First-principles data

- D022 VPd₃(100) slab [No. 139], 5.7 Å film: BLYP (remark: not the ground state) density of states within about 0.2 eV of the Fermi level 1.328 states/eV per atom, spin polarisation near the Fermi level 68.27 %, largest spin moment on one atom 2.076 μB
- Sc3SeS2 [Immm]: LDA density of states within about 0.2 eV of the Fermi level 0.552 states/eV per atom
- Zr₃Sn(111) slab [No. 221], 7.6 Å film: v2-sregTM density of states within about 0.2 eV of the Fermi level 1.446 states/eV per atom
- Fe₄Co [No. 164]: PBEsol density of states within about 0.2 eV of the Fermi level 1.336 states/eV per atom
- CrIr₃(001) slab [No. 59], 9.3 Å film: r2SCAN density of states within about 0.2 eV of the Fermi level 1.276 states/eV per atom
- PtNi3Al6 [P3m1], (11-20) surface, 4.1 Å film: HSE06 density of states within about 0.2 eV of the Fermi level 0.542 states/eV per atom
- CaNi₂P₄(010) slab [No. 70], 6.9 Å film: HISS density of states within about 0.2 eV of the Fermi level 0.327 states/eV per atom
- Fe₂NiGa [No. 139]: LDA density of states within about 0.2 eV of the Fermi level 0.812 states/eV per atom, mean Fermi velocity 3.226 10⁵ m/s, spin polarisation near the Fermi level -25.73 %, largest spin moment on one atom 2.108 μB